We ran HSE06 on Ag replacing Al (Ag_Al) in wurtzite aluminium nitride in P6_3mc (charge +1, spin 3/2, about C3v symmetry, nucleus: N with 3 Al at 1.89 Å and 1 Ag at 2.13 Å, 2.13 Å from the atom with the most spin) and found that its p-orbital spin population in the atom's PAW sphere is 0.314 electrons.
When Cl on O's site next to Ta on Zr's site in monoclinic ZrO2 in P21/c (charge 0, spin 1, on the O site with 3 Zr at a mean 2.09 Å, about C1 symmetry, nucleus: O with 2 Zr at 2.05 to 2.08 Å and 1 Ta at 2.14 Å, 2.14 Å from the atom with the most spin) is calculated with HSE06, the p-orbital spin population in the atom's PAW sphere is 0.005 electrons.
When Li replacing Ga next to N replacing O (Li_Ga–N_O) in monoclinic gallia (charge 0, spin 1/2, on the O site with 3 Ga at a mean 1.91 Å and the Ga site with 6 O at a mean 2.00 Å, about C1 symmetry, nucleus: O with 3 Ga at 1.83 to 1.94 Å, 2.83 Å from the atom with the most spin) is calculated with HSE06, the p-orbital spin population in the atom's PAW sphere is 0.014 electrons.
We ran HSE06 on Al replacing Hf next to N replacing O (Al_Hf–N_O) in hafnium dioxide (HfO2) in Pca2_1 (charge +1, spin 1/2, on the O site with 3 Hf at a mean 2.10 Å, about C1 symmetry, nucleus: O with 1 N at 1.41 Å and 2 Hf at 2.15 to 2.27 Å, 1.41 Å from the atom with the most spin) (remark: the electron may be partly the host's own) and found that its p-orbital spin population in the atom's PAW sphere is 0.067 electrons.
We ran HSE06 on a Pt interstitial (Pt_i) in α-aluminium oxide (charge -1, spin 1/2, about C1 symmetry, nucleus: O with 3 Al at 1.81 to 1.99 Å and 1 Pt at 2.15 Å, 2.15 Å from the atom with the most spin) (remark: this charge is never the stable one) and found that its p-orbital spin population in the atom's PAW sphere is 0.126 electrons.
We ran HSE06 on Fe on Hf's site in HfSiO4 in I41/amd (charge +1, spin 7/2, about C1 symmetry, nucleus: O with 1 Si at 1.61 Å and 1 Hf at 2.20 Å, 2.43 Å from the atom with the most spin) and found that its p-orbital spin population in the atom's PAW sphere is 0.321 electrons.
We ran HSE06 on Au replacing Ga (Au_Ga) in hexagonal gallium(III) nitride (charge -1, spin 1/2, about C3v symmetry, nucleus: N with 3 Ga at 1.92 Å and 1 Au at 2.15 Å, 2.15 Å from the atom with the most spin) and found that its p-orbital spin population in the atom's PAW sphere is 0.216 electrons.
We ran HSE06 on a B-on-N antisite defect (B_N) in boron nitride (BN) in F-43m (charge +1, spin 1/2, about Cs symmetry, nucleus: N with 4 B at 1.55 to 1.57 Å, 2.54 Å from the atom with the most spin, mean of 2 alike) (remark: the ground state is unsure) and found that its p-orbital spin population in the atom's PAW sphere is 0.029 electrons.
We ran HSE06 on Y replacing Ge (Y_Ge) in alpha-quartz germanium oxide in P3_121 (charge +1, spin 1, about C1 symmetry, nucleus: O with 1 Ge at 1.70 Å and 1 Y at 2.01 Å, 3.03 Å from the atom with the most spin) (remark: a lower, rearranged state exists; the ground state is unsure) and found that its p-orbital spin population in the atom's PAW sphere is 0.019 electrons.
When Y on La's site next to interstitial H in hexagonal La2O3 in P-3m1 (charge 0, spin 1/2, about Cs symmetry, nucleus: O with 4 La at 2.36 to 2.44 Å and 1 H at 2.45 Å, 2.45 Å from the atom with the most spin, mean of 2 alike) is calculated with HSE06 (remark: this charge is never the stable one), the p-orbital spin population in the atom's PAW sphere is 0.053 electrons.
We ran HSE06 on Sc replacing Hf (Sc_Hf) in hafnium zirconate (HfZrO4) in Pc (polar orthorhombic phase, Hf and Zr in alternate (001) planes, charge 0, spin 1/2, about C1 symmetry, nucleus: O with 2 Hf at 2.03 to 2.22 Å and 1 Zr at 2.16 Å, 2.58 Å from the atom with the most spin) (remark: a lower, rearranged state exists) and found that its p-orbital spin population in the atom's PAW sphere is 0.076 electrons.
When Au replacing Mg (Au_Mg) in magnesia (MgO) in Fm-3m (charge +1, spin 1, about Oh symmetry, nucleus: O with 5 Mg at 2.09 to 2.14 Å and 1 Au at 2.17 Å, 2.17 Å from the atom with the most spin, mean of 6 alike) is calculated with HSE06, the p-orbital spin population in the atom's PAW sphere is 0.149 electrons.
We ran HSE06 on N replacing O next to S replacing O (N_O–S_O) in alpha-quartz silicon dioxide in P3_221 (charge 0, spin 1/2, about C1 symmetry, nucleus: O with 2 Si at 1.61 to 1.62 Å, 2.62 Å from the atom with the most spin) and found that its p-orbital spin population in the atom's PAW sphere is 0.032 electrons.
When a substitutional Li atom (Li_C) in cubic diamond (carbon) (charge -1, spin 1, about Cs symmetry, nucleus: Li with 6 C at 1.68 to 2.45 Å, part of the defect, 1.81 Å from the atom with the most spin) is calculated with HSE06, the p-orbital spin population in the atom's PAW sphere is 0.057 electrons and the d-orbital spin population in the atom's PAW sphere is 0.002 electrons.
When Pd replacing Si (Pd_Si) in beta-trisilicon tetranitride in P6_3/m (charge -3, spin 1/2, about C1 symmetry, nucleus: N with 2 Si at 1.63 to 1.65 Å and 1 Pd at 2.01 Å, 2.01 Å from the atom with the most spin) is calculated with HSE06, the p-orbital spin population in the atom's PAW sphere is 0.019 electrons.